DFT results

trigonal CaMg<sub>2</sub>Bi<sub>2</sub> (10-11)/tetragonal InGaSb<sub>2</sub> (001) [zincblende (100)] junction | r2SCAN+rVV10 | ideal work of separation: 0.643 J m-2 | minimum interfacial distance: 2.81 Å | interfacial dipole energy: -0.661 eV
fcc Ag (111)/olivine-type Ca<sub>2</sub>GeO<sub>4</sub> (010) junction, lattice match 2 | r2SCAN+rVV10 (remark: this method failed a lab check: work of separation) | ideal work of separation: 0.655 J m-2
Pbam PbZrO3(001) on C2/m Ga4GeO8(001) | r2SCAN+rVV10 | ideal work of separation: 2.14 J m-2 | minimum interfacial distance: 1.95 Å | interfacial dipole energy: -2.65 eV
cubic HfB<sub>12</sub> (110)/β-TeO<sub>3</sub> (01-12) junction | r2SCAN+rVV10 (remark: this method failed a lab check: work of separation) | ideal work of separation: 6.18 J m-2
scheelite CaWO<sub>4</sub> (101)/hexagonal ZnO (10-10) junction | r2SCAN+rVV10 | ideal work of separation: 0.954 J m-2 | minimum interfacial distance: 2.00 Å | interfacial dipole energy: -1.18 eV
TaN (10-10) [P-62m]/rhombohedral InGaZnO<sub>4</sub> (11-20) junction | r2SCAN+rVV10 (remark: this method failed a lab check: work of separation) | ideal work of separation: 2.73 J m-2
CrB-type NiB (010)/hexagonal perovskite Ba<sub>5</sub>Ta<sub>4</sub>O<sub>15</sub> (0001) junction | r2SCAN+rVV10 (remark: this method failed a lab check: work of separation) | ideal work of separation: 0.479 J m-2
bcc Li (111)/hexagonal Co (0001) junction | r2SCAN+rVV10 | ideal work of separation: 2.09 J m-2 | minimum interfacial distance: 2.54 Å | interfacial contact potential: -2.17 eV
I4/mmm Sr2TiO4(001) on P63mc BeO(10-10) | r2SCAN+rVV10 | ideal work of separation: 0.982 J m-2 | minimum interfacial distance: 1.59 Å | interfacial dipole energy: -2.35 eV
B2 ErMg (100)/orthorhombic NiSi (001) junction | r2SCAN+rVV10 | ideal work of separation: 3.70 J m-2 | minimum interfacial distance: 2.62 Å | interfacial contact potential: -1.69 eV
R3m RbIO3(11-20) on P4mm BaTiO3(110) | r2SCAN+rVV10 | ideal work of separation: 0.799 J m-2 | minimum interfacial distance: 2.12 Å | interfacial dipole energy: -0.332 eV
monoclinic MoO<sub>2</sub> (10-1)/cubic AlAs (110) junction | r2SCAN+rVV10 (remark: this method failed a lab check: work of separation) | ideal work of separation: 1.00 J m-2
Fm-3m Pt(100) on I-42m Ag2ZnSnS4(001) | r2SCAN+rVV10 (remark: this method failed a lab check: work of separation) | ideal work of separation: 1.58 J m-2
W(110) on HfO2(210) (polar orthorhombic hafnia structure) | r2SCAN+rVV10 (remark: this method failed a lab check: a work of adhesion's change between two substrates) | ideal work of separation: 1.78 J m-2 | metal–substrate work of adhesion W<sub>a</sub> (not exceeding 2σ_metal): 1.78 J m-2 | contact angle: 123 °
bcc Li (110)/cubic MgPd (110) junction, lattice match 2 | r2SCAN+rVV10 | ideal work of separation: 1.61 J m-2 | minimum interfacial distance: 2.51 Å | interfacial contact potential: -0.913 eV
tetragonal CuAl<sub>2</sub> (101)/tetragonal AgInS<sub>2</sub> (101) junction | r2SCAN+rVV10 (remark: this method failed a lab check: work of separation) | ideal work of separation: 1.24 J m-2
P63/mcm Hf5Si3(0001) on Im-3m W(110), fit 3 | r2SCAN+rVV10 | ideal work of separation: 4.55 J m-2 | minimum interfacial distance: 2.46 Å | interfacial contact potential: -0.765 eV
R-3m KDyS2(10-14) on F-43m SiC(110) | r2SCAN+rVV10 | ideal work of separation: 1.35 J m-2 | minimum interfacial distance: 2.30 Å | interfacial dipole energy: -2.00 eV
CsCl-type NdZn (111)/hexagonal Co (0001) junction | r2SCAN+rVV10 | ideal work of separation: 3.15 J m-2 | minimum interfacial distance: 2.48 Å | interfacial contact potential: -1.08 eV
Pm-3m LaZn(110) on Fm-3m Au(111), fit 2 | r2SCAN+rVV10 | ideal work of separation: 2.61 J m-2 | minimum interfacial distance: 2.47 Å | interfacial contact potential: -2.04 eV
Pm-3m K3OI(100) on F-43m ZnSe(110) | r2SCAN+rVV10 | ideal work of separation: 0.687 J m-2 | minimum interfacial distance: 1.84 Å | interfacial dipole energy: -1.93 eV
tetragonal Ta<sub>2</sub>Ni (110)/tetragonal Ba<sub>2</sub>TiSi<sub>2</sub>O<sub>8</sub> (100) junction | r2SCAN+rVV10 (remark: this method failed a lab check: work of separation) | ideal work of separation: 2.00 J m-2
tetragonal InBi (001)/hexagonal Ru (10-11) junction, lattice match 3 | r2SCAN+rVV10 | ideal work of separation: 2.59 J m-2 | minimum interfacial distance: 2.68 Å | interfacial contact potential: -0.656 eV
cubic ScSb (100)/cubic SrMg (100) junction | r2SCAN+rVV10 | ideal work of separation: 1.36 J m-2 | minimum interfacial distance: 2.92 Å | interfacial contact potential: 0.852 eV